We ran DFT (PBEsol) on a neutral Co-on-S antisite in CoS2 (Pa-3) (24-atom cell, Co-rich) and found that its E_form is 1.14 eV.

We ran DFT (PBEsol) on a neutral Zr vacancy in HfZr2TiO8 (C2/m) (36-atom cell, from the pure elements) (remark: doubtful) and found that its E_form is 16.58 eV.

When a neutral Al vacancy defect in Al1 Au3 Y4 (Pmm2) (32-atom cell, chemical potentials of the pure elements) is calculated with PET-MAD-S 1.6 (machine-learned potential), the E_form is 1.32 eV.

We ran HSE06 hybrid DFT on neutral Ar at an interstitial site in Ca1 Ge2 Ir2 (I4/mmm) (25-atom cell, chemical potentials of the pure elements) (remark: doubtful: it includes the strain energy of another functional's geometry) and found that its E_form is 7.26 eV.

We ran MACE-MPA-0 (machine-learned potential) on a neutral Si vacancy defect in Mg2 N4 Si1 Ti1 (Pmn2_1) (32-atom cell, chemical potentials of the pure elements) and found that its E_form is 9.77 eV.

When neutral antisite Cd on the Sn sublattice in Cd2 O6 Si1 Sn1 (R3) (40-atom cell, chemical potentials of the pure elements) is calculated with r²SCAN+D3(BJ), the E_form is 4.95 eV.

We ran AM05 on neutral antisite As on the In sublattice (site 1 of 3) in Al3 As1 In3 P5 (P1) (24-atom cell, chemical potentials of the pure elements) (remark: doubtful: it includes the strain energy of another functional's geometry) and found that its E_form is 1.78 eV.

When a neutral Mo interstitial in Fr2MoOCl5 (I4mm) (36-atom cell, from the pure elements) is calculated with r2SCAN meta-GGA, the E_form is 3.00 eV.

When a neutral Pt vacancy defect (site 2 of 2) in Pt4 S10 Ti1 (P-3m1) (45-atom cell, chemical potentials of the pure elements) is calculated with vdW-DF-cx (remark: doubtful: it includes the strain energy of another functional's geometry), the E_form is 4.02 eV.

When a neutral Cd vacancy defect (site 6 of 7) in Cd7 Se5 Te3 Zn1 (P3m1) (48-atom cell, chemical potentials of the pure elements) is calculated with r2SCAN meta-GGA, the E_form is 2.66 eV.

When neutral antisite Si on the Co sublattice in Co1 Fe3 Si4 (R3) (32-atom cell, chemical potentials of the pure elements) is calculated with AM05 (remark: doubtful: it includes the strain energy of another functional's geometry), the E_form is 1.68 eV.

When a neutral In interstitial in In7AlAs5Sb3 (Pm) (32-atom cell, from the pure elements) is calculated with PBEsol+D3(BJ) (remark: doubtful: it includes the strain energy of another functional's geometry), the E_form is 1.89 eV.

When a neutral Sr vacancy in SrZn2GeSi (I4mm) (25-atom cell, from the pure elements) is calculated with HSE06 hybrid DFT (remark: doubtful: it includes the strain energy of another functional's geometry), the E_form is 2.58 eV.

We ran BEEF-vdW on a neutral Zr vacancy in Sc3ZrN4 (Cmmm) (32-atom cell, from the pure elements) (remark: doubtful: it includes the strain energy of another functional's geometry) and found that its E_form is 5.05 eV.

When a neutral Se vacancy defect in Mo1 S6 Se2 W3 (P-6m2) (36-atom cell, chemical potentials of the pure elements) is calculated with rVV10, the E_form is 2.41 eV.

When a neutral Ga vacancy defect (site 3 of 5) in Ca2 Ga7 Ge1 (P-4m2) (30-atom cell, chemical potentials of the pure elements) is calculated with r2SCAN meta-GGA, the E_form is 0.40 eV.

When a neutral Pt vacancy (site 2 of 4) in Pt9Zn2In (P4/mmm) (24-atom cell, from the pure elements) is calculated with r2SCAN meta-GGA, the E_form is 1.26 eV.

When a neutral Cu-on-Si antisite (site 1 of 2) in CuGaSi2O6 (R3) (40-atom cell, from the pure elements) is calculated with PET-OMat-S (machine-learned potential), the E_form is 4.28 eV.

We ran DFT (PBEsol) on a neutral Y vacancy in YZrMo4 (F-43m) (24-atom cell, from the pure elements) and found that its E_form is 4.95 eV.

We ran DFT (PBEsol) on neutral interstitial N in Hf2 Mo1 N3 (P-6m2) (48-atom cell, chemical potentials of the pure elements) and found that its E_form is 1.89 eV.

We ran HSE06 hybrid DFT on neutral antisite Mn on the Mg sublattice (next to 12 Mg) in Bi1 Mg14 Mn1 (P-6m2) (32-atom cell, chemical potentials of the pure elements) (remark: doubtful: it includes the strain energy of another functional's geometry) and found that its E_form is 0.20 eV.

We ran HSE06 hybrid DFT on a neutral Cd vacancy (site 4 of 4) in Cd6SSe5 (Cmmm) (24-atom cell, from the pure elements) (remark: doubtful: it includes the strain energy of another functional's geometry) and found that its E_form is 3.17 eV.

We ran r²SCAN+D4 on a neutral Sr vacancy defect in Au1 Sb1 Sr2 (Fm-3m) (32-atom cell, chemical potentials of the pure elements) (remark: doubtful) and found that its E_form is 3.33 eV.

We ran DFT (PBEsol) on a neutral Ta vacancy defect in Nb1 Ta1 W6 (P4/mmm) (32-atom cell, chemical potentials of the pure elements) and found that its E_form is 4.62 eV.